DFT results

Compound & Symmetry & Case & Functional & Remark & Result \\
\hline
InGaSe2 & Cm & - & PBEsol+D3 & doubtful: it relaxed to a cell whose proportions differ from the given one's by over 8% & mean atomic volume 23.8 Å^3/atom \\
trigonal CaI$_{2}$ & P-3m1, no. 164 & - & PBEsol+D3(BJ) & - & mean atomic volume 35.2 Å^3/atom \\
rhombohedral TiKS$_{2}$ (11-20) surface & R-3m, no. 166 & film 5.5 angstroms in thickness & DFT-PBEsol & doubtful: it includes the strain energy of another functional's geometry & γ$_{surf}$ 0.45 J/m² \\
monoclinic Re$_{4}$KRbAs$_{4}$ (010) surface & C2/m, no. 12 & film 5.9 angstroms in thickness & DFT-PBEsol & doubtful: it includes the strain energy of another functional's geometry & γ$_{surf}$ 1.49 J/m² \\
B2 CsCl (110) surface & - & film 11.2 angstroms in thickness & PBE+D4 & doubtful: it includes the strain energy of another functional's geometry & γ$_{surf}$ 0.21 J/m² \\
orthorhombic PtRu$_{5}$ & Pmmn, no. 59 & Ni substitutional on Ru (Ni$_{Ru}$) (next to 1 Pt and 11 Ru), Ni doping level: 5% & DFT (r2SCAN) & - & electronic DOS in a window of about ±0.4 eV centered on the Fermi energy 0.984 states/eV per atom \\
VNiSi & F-43m & neutral Ni-on-Si antisite, 24-atom cell & DFT-PBE & - & total magnetization of the cell 3.15 μ_B; maximum site-projected spin moment 1.044 μ_B \\
hexagonal Hg$_{3}$Ca$_{3}$AsP$_{2}$ & P-62m, no. 189 & - & DFT (r2SCAN) & - & calculated band gap E$_{g}$ 0.00 eV \\
Nb3In & Pm-3n & Cd substituting for In, 1 in 8 & DFT-PBEsol & - & substitutional energy 0.74 eV \\
TeSe & P4/mmm & - & PET-OMAD-S (machine-learned potential) & doubtful: the cell and its end members may not have kept one structure & enthalpy of mixing ΔH$_{mix}$ with respect to pure Pm-3m tellurium and Pm-3m selenium -14.25 meV atom⁻¹ \\
trigonal GaInAsSb & P3m1, no. 156 & neutral In on the Ga site (In$_{Ga}$), 36-atom simulation cell, with respect to the elemental phases & DFT-PBE & doubtful: it includes the strain energy of another functional's geometry & formation energy 0.44 eV \\
ScGaN2 & R-3m & - & DFT-PBE & - & static relative permittivity 52.9 \\
Co & Fm-3m & (111) surface, 8.1 Å film & PW91 & - & total magnetic moment per atom 1.67 μ_B/atom \\
In3Al5N8 & Pm & neutral N vacancy (site 6 of 8), 32-atom cell & revPBE & doubtful & total magnetization of the cell 0.365 μ_B; maximum site-projected spin moment 0.026 μ_B \\
rhombohedral BiTlSeTe (11-20) surface & R3m, no. 160 & film 4.4 angstroms in thickness & DFT-PBEsol & - & γ$_{surf}$ 0.28 J/m² \\
rock-salt SnSe & Fm-3m & (001) surface, 15.0 Å film & SCAN & - & γ$_{surf}$ 0.20 J/m² \\